Simulation summary

Compound, Symmetry, Case, Method, Remark, Result
H-covered Ge(110) with one adatom bound to each topmost Ge, -, "etch step (*Ge)(*GeH)2GeF + HF(g) → (*Ge)(*GeH)GeF2 + *GeH2 (HF breaking the Ge-Ge chain bond), computational cell spanning 1.36 nm² in the surface plane", RPBE//r2SCAN+rVV10, r2SCAN+rVV10 missed its lab check on barriers, E(TS) − E(adsorbed reactants) 2.19 eV; transition-state energy relative to the separated reactants 1.97 eV; energy barrier for the reverse reaction 1.01 eV
"ZrO2:Te (Pca2₁, Te on 6.25% of cation sites)", -, "zero stress, single Zr30Te2O64 SQS, homogeneous polarization switching via Pbcm, O ions crossing the cation planes", r2SCAN+rVV10, not checked against measurements, "energy barrier to polarisation reversal, ΔEb 145.7 meV per formula unit; ΔE(reversed − initial), same dopant site occupancy 0.1 meV per formula unit; Ps = ΔP/2 along the c axis 69.7 μC/cm²"
the gas-phase dissociation ReO2(OH) → ReO(OH) + O, -, -, CCSD(T)//ωB97X-D3(BJ), not checked against measurements; some of this molecule's thresholds have a large triples correction, ΔE_diss(0 K) 6.99 eV
Hf1 O4 Zr1, #7, "hydrogen in an interstitial position next to a scandium-for-hafnium substitution, polar orthorhombic phase, Hf and Zr in alternate (001) planes, charge +1, C1 symmetry, local vibrational mode: the highest of 3, mainly a stretch of O-H", DFT (r2SCAN), -, mode kinetic energy fraction on the defect H 0.94; fraction of the mode's kinetic energy on one O atom 0.98 Å from the defect H atom 0.06
pseudomorphic Pd on clean cubic TaN(100), -, film thickness 1 ML, r2SCAN+rVV10, "depends on the slab's thickness, as the crystal is unstable; includes a change of the substrate itself; a soft, vacancy-free slab, unlike the real crystal; the slab's layers can slide, which moves energies by 0.2 eV", "surface work function 4.79 eV; shortest distance between the first layer and substrate N atoms 2.45 Å; mean Bader charge per first-layer atom -0.42 e; top-layer spin magnetic moment per atom (Hirshfeld, absolute value) 0.00 Bohr magnetons; top-layer d-band center, εd − EF -2.37 eV"
zinc-blende GeSi, F-43m, "Er on Si's site, ordered model, charge +1, Er relaxed off the site", DFT (r2SCAN), "rough, as its electronic state depends on the k-points", off-center displacement of Er 0.80 Å
Ta, Im-3m, "randomly placed interstitial H atoms, 6.0 per 100 lattice sites", DFT-PBEsol, -, typical H–H nearest-neighbor distance 3.95 Å; typical separation of H from its nearest Ta neighbour 1.90 Å; typical Ta–Ta nearest-neighbor distance 2.81 Å
amorphous Al2O3 on bixbyite In2O3(001), -, O atom (bonded to 4 In at 2.13 to 2.24 Å; 7.5 Å into the bixbyite In2O3 from the interface) in a stack, hybrid DFT (HSE06), one small model of the interface, ground-state intrinsic atomic orbital charge q_IAO of O -0.82 e
the gas-phase reaction Si(NEt2)4 + NH3 → Si(NH2)(NEt2)3 + HNEt2, -, -, ωB97M-V//PBE0-D3(BJ), not checked against measurements; the barrier from the reactants' complex may be much higher, one-step barrier height in enthalpy at 298 K with respect to the free reactants 182.4 kJ/mol; single-step activation free energy from separated reactants at 298 K and 1 bar 232 kJ/mol; single-step activation free energy from separated reactants at 500 K and 1 bar 265 kJ/mol; single-step activation free energy from separated reactants at 700 K and 1 bar 297 kJ/mol
Ru(0001) with a (2×2) overlayer of 0.25 ML O in hcp hollow sites, -, "reaction Ru(tmm)(CO)3 → Ru(tmm)(CO)2* + CO* (Ru(tmm)(CO)3 = tricarbonyl(trimethylenemethane)ruthenium), cell footprint 1.01 nm²", rev-vdW-DF2//r2SCAN+rVV10, not checked against measurements, ΔE_rxn (separated reactants → adsorbed products) -2.88 eV
Hf on S's site in free-standing monolayer 1T-HfS2, -, -, hybrid DFT (HSE06), "such sites, shapes and spins missed their lab check", "μ_spin, net, at charge +2 2 Bohr magnetons; μ_spin, net, at charge +1 1 Bohr magnetons; μ_spin, net, at charge -1 1 Bohr magnetons; μ_spin, net, at charge -2 0.0 Bohr magnetons"
dissociation of adsorbed CO into C* and O* on Rh(111), -, -, optB88-vdW//rev-vdW-DF2, the same calculation in rev-vdW-DF2 missed its lab check, reaction barrier measured from the adsorbed reactant 2.84 eV; transition-state energy referenced to the vapor-phase reactant 0.83 eV
"Br atom transfer from adsorbed SiBr3CH3 to the Si-terminated (112) surface of tetragonal MoSi2, leaving SiBr2CH3*", -, -, rev-vdW-DF2, not checked against measurements, ΔE of reaction with adsorbates at infinite separation -1.41 eV
CO⁺ + Mo(CO)(NH3) + 2e⁻ fragmentation channel of gas-phase Mo(CO)2(NH3) under electron impact, -, -, r2SCAN-D4//ωB97X-D3(BJ), not checked against measurements; a ground state's spin is unsure, 0 K thermochemical threshold energy 15.91 eV
cristobalite-like GeSe2, #122, antimony-for-germanium substitution, DD-RSH-CAM, a charge may not be stable; this method missed its lab check, E(+1/0) - E_VBM 1.43 eV; E_CBM - E(+1/0) 1.44 eV; E(0/−1) - E_VBM 1.45 eV; E_CBM - E(0/−1) 1.42 eV
bare a-HfO2 slab, -, "ligand transfer O* + SO2Cl2 → O-SO2Cl* + Cl*, which hands Cl to a top Hf atom (originally bonded to 5 O), simulation cell with a 1.19 nm² cross-section parallel to the surface", transition-state theory on r2SCAN+rVV10, not checked against measurements; one patch of a glass that a learned potential made, "base-10 logarithm of the forward rate constant in s⁻¹ at 150 °C, with the adsorbed state as the initial state 7.7; base-10 logarithm of the forward rate constant in s⁻¹ at 250 °C, with the adsorbed state as the initial state 8.5; base-10 logarithm of the forward rate constant in s⁻¹ at 350 °C, with the adsorbed state as the initial state 9.1"